First-principles data

We ran PBEsol ΔSCF on r2SCAN+rVV10 geometries on a C atom (in C3H6O; bonded to O and 2 C, and to C of the surface) of reacted acetone (turned into C4H9O (with CH3 from the slab, on Si)) on CH3-functionalized a-SiO2 with 4.1 Si-CH3 sites per nm² (coverage 0.69 per nm²) (remark: its lab check passed, but had no case like this; one small patch, and a learned potential made the glass; other products may be lower) and found that its core-level C 1s binding energy (from the vacuum level of the adsorbate-free surface, calibrated to one measured line) is 291.96 eV.